Calculated properties

Calculations on the gas-phase protolysis Rh(acac)(cod) + HCOOH → Rh(HCOO)(cod) + Hacac (Hacac: acetylacetone (enol), acac: acetylacetonate, cod: 1,5-cyclooctadiene) with ωB97M-V//ωB97X-D3(BJ) yield an Eckart transmission coefficient for the highest-energy transition state at 100 °C of 1, an Eckart transmission coefficient for the highest-energy transition state at 200 °C of 1, an Eckart transmission coefficient for the highest-energy transition state at 300 °C of 1 and an Eckart transmission coefficient for the highest-energy transition state at 400 °C of 1.
With ωB97M-V//ωB97X-D3(BJ), we obtain for the gas-phase abstraction reaction of RhCl3 with CH3 to give RhCl2 and CH3Cl a Eckart tunneling factor at the highest transition state (100 °C, doublet path) of 1, a Eckart tunneling factor at the highest transition state (200 °C, doublet path) of 1, a Eckart tunneling factor at the highest transition state (300 °C, doublet path) of 1 and a Eckart tunneling factor at the highest transition state (400 °C, doublet path) of 1.
With ωB97M-V//ωB97X-D3(BJ), we obtain for the vapor-phase ligand-transfer reaction Ir(acac)(CO)2 + SiH2I2 → IrI(CO)2 + SiH2IOC(CH3)(CHC(CH3)(O)) (acac: acetylacetonate) an Eckart transmission coefficient for the highest-energy transition state at 100 °C of 1, an Eckart transmission coefficient for the highest-energy transition state at 200 °C of 1, an Eckart transmission coefficient for the highest-energy transition state at 300 °C of 1 and an Eckart transmission coefficient for the highest-energy transition state at 400 °C of 1.
Calculations on the gas-phase reaction CoCp(CO) + Si(OH)(OSiH3)3 → CoH(OSi(OSiH3)3)Cp(CO) (second reactant: a molecular model of a lone silanol; surface modeled: silica) with ωB97M-V//ωB97X-D3(BJ) yield an Eckart κ(T) at T = 100 °C for the highest TS of the reaction on the singlet surface of 3.2, an Eckart κ(T) at T = 200 °C for the highest TS of the reaction on the singlet surface of 2, an Eckart κ(T) at T = 300 °C for the highest TS of the reaction on the singlet surface of 1.6 and an Eckart κ(T) at T = 400 °C for the highest TS of the reaction on the singlet surface of 1.4.
Calculations on the gas-phase reaction MoOCl4 + Si(NH2)(OSiH3)3 → MoO(NHSi(OSiH3)3)Cl3 + HCl (second reactant: a molecular model of an amino group on oxide; surface modeled: silicon oxynitride) with ωB97M-V//ωB97X-D3(BJ) yield an Eckart transmission coefficient for the highest-energy transition state at 100 °C of 1.2, an Eckart transmission coefficient for the highest-energy transition state at 200 °C of 1.1, an Eckart transmission coefficient for the highest-energy transition state at 300 °C of 1.1 and an Eckart transmission coefficient for the highest-energy transition state at 400 °C of 1.1.
With ωB97M-V//ωB97X-D3(BJ), we obtain for the gas-phase reaction Si(OCH3)3(CH2CH2CH3) + Si(OH)(NH2)3 → Si(NH2)3(OSi(OCH3)2(CH2CH2CH3)) + CH3OH (second reactant: a molecular model of a silanol on nitride; surface modeled: silicon nitride) an Eckart transmission coefficient for the highest-energy transition state at 100 °C of 1.6, an Eckart transmission coefficient for the highest-energy transition state at 200 °C of 1.3, an Eckart transmission coefficient for the highest-energy transition state at 300 °C of 1.2 and an Eckart transmission coefficient for the highest-energy transition state at 400 °C of 1.1.
Calculations on the gas-phase oxidative addition Rh(acac)(CO) + CH3CH2I → Rh(C2H5)(acac)I(CO) (acac: acetylacetonate) with ωB97M-V//ωB97X-D3(BJ) yield an Eckart transmission coefficient for the highest-energy transition state at 100 °C of 1, an Eckart transmission coefficient for the highest-energy transition state at 200 °C of 1, an Eckart transmission coefficient for the highest-energy transition state at 300 °C of 1 and an Eckart transmission coefficient for the highest-energy transition state at 400 °C of 1.
Calculations on the gas-phase ligand exchange WCl6 + AlH3 → WHCl5 + AlH2Cl with ωB97M-V//ωB97X-D3(BJ) yield an Eckart transmission coefficient for the highest-energy transition state at 100 °C of 1, an Eckart transmission coefficient for the highest-energy transition state at 200 °C of 1, an Eckart transmission coefficient for the highest-energy transition state at 300 °C of 1 and an Eckart transmission coefficient for the highest-energy transition state at 400 °C of 1.
With ωB97M-V//ωB97X-D3(BJ), we obtain for the gas-phase reaction Si(CH3)3(NHSi(CH3)3) + Si(NH2)4 → Si(CH3)3(NH2) + Si(CH3)3(NHSi(NH2)3) (second reactant: a molecular model of an amino group; surface modeled: silicon nitride) an Eckart transmission coefficient for the highest-energy transition state at 100 °C of 1, an Eckart transmission coefficient for the highest-energy transition state at 200 °C of 1, an Eckart transmission coefficient for the highest-energy transition state at 300 °C of 1 and an Eckart transmission coefficient for the highest-energy transition state at 400 °C of 1.
Calculations on the reaction of AlF3 with HCOOH to form Al(HCOO)F2 and HF in the gas phase with ωB97M-V//ωB97X-D3(BJ) yield an Eckart transmission coefficient for the highest-energy transition state at 100 °C of 1, an Eckart transmission coefficient for the highest-energy transition state at 200 °C of 1, an Eckart transmission coefficient for the highest-energy transition state at 300 °C of 1 and an Eckart transmission coefficient for the highest-energy transition state at 400 °C of 1.
With ωB97M-V//ωB97X-D3(BJ), we obtain for the gas-phase ligand exchange SiHCl3 + Al(N(CH3)2)3 → SiHCl2N(CH3)2 + Al(N(CH3)2)2Cl an Eckart transmission coefficient for the highest-energy transition state at 100 °C of 1, an Eckart transmission coefficient for the highest-energy transition state at 200 °C of 1, an Eckart transmission coefficient for the highest-energy transition state at 300 °C of 1 and an Eckart transmission coefficient for the highest-energy transition state at 400 °C of 1.
With ωB97M-V//ωB97X-D3(BJ), we obtain for the gas-phase abstraction RhH(CO)4 + CH3 → Rh(CO)4 + CH4 an Eckart transmission coefficient for the highest-energy transition state at 100 °C of 1, an Eckart transmission coefficient for the highest-energy transition state at 200 °C of 1, an Eckart transmission coefficient for the highest-energy transition state at 300 °C of 1 and an Eckart transmission coefficient for the highest-energy transition state at 400 °C of 1.
Calculations on the oxidative addition Ni(CO)3(g) + SiH2Cl2(g) → Ni(SiH2Cl)Cl(CO)3(g) with ωB97M-V//ωB97X-D3(BJ) yield an Eckart transmission coefficient for the highest-energy transition state at 100 °C of 1, an Eckart transmission coefficient for the highest-energy transition state at 200 °C of 1, an Eckart transmission coefficient for the highest-energy transition state at 300 °C of 1 and an Eckart transmission coefficient for the highest-energy transition state at 400 °C of 1.
Calculations on the addition reaction MoOCl4 + SiH2Cl2 → Mo(SiH2ClO)Cl5 in the gas phase with ωB97M-V//ωB97X-D3(BJ) yield an Eckart transmission coefficient for the highest-energy transition state at 100 °C of 1, an Eckart transmission coefficient for the highest-energy transition state at 200 °C of 1, an Eckart transmission coefficient for the highest-energy transition state at 300 °C of 1 and an Eckart transmission coefficient for the highest-energy transition state at 400 °C of 1.
With ωB97M-V//ωB97X-D3(BJ), we obtain for the gas-phase silylation MoF5 + SiH4 → Mo(SiH3)F4 + HF an Eckart transmission coefficient for the highest-energy transition state at 100 °C of 2, an Eckart transmission coefficient for the highest-energy transition state at 200 °C of 1.5, an Eckart transmission coefficient for the highest-energy transition state at 300 °C of 1.3 and an Eckart transmission coefficient for the highest-energy transition state at 400 °C of 1.2.
With ωB97M-V//ωB97X-D3(BJ), we obtain for the gas-phase reaction Al(CH3CH(CH3)O)(CH3)2 + cyclo[OSiH2OSiH2] → Al(OSiH2OSiH2CH3)(CH3CH(CH3)O)(CH3) (second reactant: a molecular model of a siloxane ring of two Si; surface modeled: silica) an Eckart transmission coefficient for the highest-energy transition state at 100 °C of 1, an Eckart transmission coefficient for the highest-energy transition state at 200 °C of 1, an Eckart transmission coefficient for the highest-energy transition state at 300 °C of 1 and an Eckart transmission coefficient for the highest-energy transition state at 400 °C of 1.